Q: What does r2SCAN + SOC give for Fe8MgTa3 (space group P3m1, no. 156)?
A: The magnetic anisotropy constant is 1.52 MJ/m³, the magnetic anisotropy energy is 0.19 meV per magnetic atom, the magnetic anisotropy field is 3.4 T, the magnetic hardness parameter is 1.25, the bound on the energy product is 244 kJ/m³ and the spin magnetisation is 1.11 T.